At the r²SCAN level, He_i migration in TiAl3 (I4/mmm, no. 139) (highest TS for 2D diffusion in the (001) plane, He coordination: 3 Al) (remark: rough, from a coarse k-mesh) shows a relaxation volume ΔV_rel of 9.2 Å3.
According to LAK on r2SCAN geometries, a Zn atom (bonded to 5 O; to 4 O without the defect; 3.37 Å from the defect) at interstitial H (charge -1; as a hydroxyl; nearest metals Ga at 2.5 Å, In at 2.7 Å, In at 2.9 Å, In at 2.9 Å and In at 2.9 Å) in amorphous indium gallium zinc oxide with an atomic ratio of In:Ga:Zn = 10:1:1 (remark: such values missed their lab check; a learned potential made the glass; metals trap two of the electrons, and in HSE06 such forms are almost never as stable as charge +1) has a ⁶⁷Zn quadrupole coupling C_Q (eQV_zz/h) of -15.1 MHz.